{"formula": "cyclo[C(CC)CCCCHCH]_ad → CCHCHC(CC)CC_ad on the (10-11) surface of Ru", "xc": "optB88-vdW//rev-vdW-DF2", "remark": "the same calculation in rev-vdW-DF2 missed its lab check", "reaction barrier measured from the adsorbed reactant [eV]": 0.86}
{"formula": "conversion of the ring species cyclo[CH(CH2CH3)CH2CH2CH2CH2]* to cyclo[C(CH2CH3)CH2CH2CH2CH2]* with release of H* onto Rh(111)", "xc": "rev-vdW-DF2", "remark": "this method missed its lab check", "reaction barrier measured from the adsorbed reactant [eV]": 0.86, "ETS − E(gas-phase reactant) [eV]": -0.02}
{"formula": "reaction Ir(acac)(CO)2* → Ir(CH3C(O)CHC(CH2)O)(CO)2* + H* on Al/Ir-terminated IrAl(110)", "case": "acac: acetylacetonate", "xc": "r²SCAN+rVV10//rev-vdW-DF2", "remark": "the same calculation in rev-vdW-DF2 missed its lab check", "reaction barrier measured from the adsorbed reactant [eV]": 0.77, "ETS − E(gas-phase reactant) [eV]": -2.37}
{"formula": "the reaction CH3CH(C)NC(CH3)O* → CH3C(O)N* + CH3CHC* on Co(0001)", "xc": "RPBE//rev-vdW-DF2", "reaction barrier measured from the adsorbed reactant [eV]": 1.08}
{"formula": "reaction Si2H6* → SiH3SiH2* + H* on Si-terminated CoSi2(111) precovered with 3.6 CO per nm²", "case": "slab area 1.12 × 10⁻¹⁴ cm² per cell", "xc": "r²SCAN+rVV10//rev-vdW-DF2", "remark": "the same calculation in rev-vdW-DF2 missed its lab check on clean surfaces' barriers", "reaction barrier measured from the adsorbed reactant [eV]": 0.47, "Ea,rev (from separately adsorbed products) [eV]": 1.20, "ETS − E(gas-phase reactant) [eV]": 0.08}
{"formula": "MoBr* → Mo* + Br* on Si-terminated tetragonal MoSi2(112) with 12.1 preadsorbed O atoms per nm²", "case": "slab area 1.24 × 10⁻¹⁴ cm² per cell", "xc": "r²SCAN+rVV10//rev-vdW-DF2", "remark": "the same calculation in rev-vdW-DF2 missed its lab check on clean surfaces' barriers; the surface itself rearranges; the layer rearranges into a higher form than its reference, and a lower one may exist; the layer has a lower arrangement that the search missed; may include a further rebuilding of the surface", "reaction barrier measured from the adsorbed reactant [eV]": 0.29}
{"formula": "the reaction Ti(N(CH3)2)2(NH3)* → Ti(N(CH3)2)2* + NH3* on N/Ti-terminated TiN(100)", "xc": "optB88-vdW//rev-vdW-DF2", "remark": "the same calculation in rev-vdW-DF2 missed its lab check", "reaction barrier measured from the adsorbed reactant [eV]": 0.55}
{"formula": "splitting of chemisorbed SiClI3 into adsorbed SiClI2 and an iodine adatom on Si-terminated NbSi2(10-12)", "xc": "r²SCAN+rVV10//rev-vdW-DF2", "remark": "the same calculation in rev-vdW-DF2 missed its lab check; the surface itself rearranges", "reaction barrier measured from the adsorbed reactant [eV]": 0.03, "ETS − E(gas-phase reactant) [eV]": -0.78}